Calculated properties

With r²SCAN, we obtain for Ni4Ir3Zn (space group C2/m) a resistivity–mean free path product along the worst axis of 13.5 ×10⁻¹⁶ Ω m² and a spin polarization P of the electric current of 23 %.

With r²SCAN, we obtain for MgPd2Al (space group P4/mmm) a resistivity–mean free path product along the worst axis of 9.27 ×10⁻¹⁶ Ω m².

With r²SCAN, we obtain for Y3MgAgAu2In2 (space group Amm2) a resistivity–mean free path product along the worst axis of 35.6 ×10⁻¹⁶ Ω m².

Calculations on Ti5VFe4 (space group P4/mmm) with r²SCAN yield a resistivity–mean free path product along the worst axis of 46.5 ×10⁻¹⁶ Ω m².

With r²SCAN, we obtain for Ti6MoRh5 (space group Cmmm) a resistivity–mean free path product along the worst axis of 12.0 ×10⁻¹⁶ Ω m².

With r²SCAN, we obtain for SmGa (space group Cmcm) a resistivity–mean free path product along the worst axis of 28.4 ×10⁻¹⁶ Ω m² and a spin polarization P of the electric current of 26 %.

Calculations on Zr3Zn2 (space group C2/m) with r²SCAN yield a resistivity–mean free path product along the worst axis of 35.9 ×10⁻¹⁶ Ω m².

With r2SCAN+rVV10, we obtain for Sn6SbTe3S2 (space group C2/m) a resistivity–mean free path product along the worst axis of 32.4 ×10⁻¹⁶ Ω m².

Calculations on MoFe2Ni (space group I-4m2) with r²SCAN yield a resistivity–mean free path product along the worst axis of 17.6 ×10⁻¹⁶ Ω m² and a spin polarization P of the electric current of -20 %.

With r²SCAN, we obtain for Hf2ZrMo (space group P4/mmm) a resistivity–mean free path product along the worst axis of 13.8 ×10⁻¹⁶ Ω m².

Calculations on δ-Pd2Al3 (space group P-3m1) with r²SCAN yield a resistivity–mean free path product along the worst axis of 19.9 ×10⁻¹⁶ Ω m².

With r2SCAN+rVV10, we obtain for Y2SnSe (space group R-3m) a resistivity–mean free path product along the worst axis of 53.9 ×10⁻¹⁶ Ω m².

With r²SCAN, we obtain for Hf2NiPdCu2Ga2 (space group P-4m2) a resistivity–mean free path product along the worst axis of 19.5 ×10⁻¹⁶ Ω m².

With r²SCAN, we obtain for Pd3Bi (space group I4/mmm) a resistivity–mean free path product along the worst axis of 18.4 ×10⁻¹⁶ Ω m².

Calculations on La3Zn4Sn4 (space group C2/m) with r²SCAN yield a resistivity–mean free path product along the worst axis of 44.4 ×10⁻¹⁶ Ω m².

With r²SCAN, we obtain for CuAlTiS4 (space group Imma) a resistivity–mean free path product along the worst axis of 936 ×10⁻¹⁶ Ω m².

Calculations on CuAg14Zn (space group Amm2) with r²SCAN yield a resistivity–mean free path product along the worst axis of 13.3 ×10⁻¹⁶ Ω m².

With r²SCAN, we obtain for Sr2Mg5Ag4 (space group Immm) a resistivity–mean free path product along the worst axis of 20.8 ×10⁻¹⁶ Ω m².

Calculations on LaRhSi3 (space group I4mm) with r²SCAN yield a resistivity–mean free path product along the worst axis of 18.2 ×10⁻¹⁶ Ω m².

Calculations on NiPd2Zn4 (space group I4/mmm) with r²SCAN yield a resistivity–mean free path product along the worst axis of 10.4 ×10⁻¹⁶ Ω m².

Calculations on Ca2RuRhSi2 (space group P-4m2) with r²SCAN yield a resistivity–mean free path product along the worst axis of 31.6 ×10⁻¹⁶ Ω m².

With r²SCAN, we obtain for Ti4Mo2Al3 (space group C2/m) a resistivity–mean free path product along the worst axis of 21.7 ×10⁻¹⁶ Ω m².

Calculations on YZr5 (space group P-62m) with r²SCAN yield a resistivity–mean free path product along the worst axis of 26.7 ×10⁻¹⁶ Ω m².

Calculations on BaPtAu3 (space group P63/mmc) with r²SCAN yield a resistivity–mean free path product along the worst axis of 32.5 ×10⁻¹⁶ Ω m².